DFT results

Task: estimate the r²SCAN result for Al-site P at the [1-10] symmetric tilt Σ3 (111) grain boundary in CsCl-type NiAl (one impurity atom per 0.57 nm²) (remark: not checked against measurements).
Answer: energy of the solute at its most stable segregation site minus that on a substitutional site in bulk NiAl -0.61 eV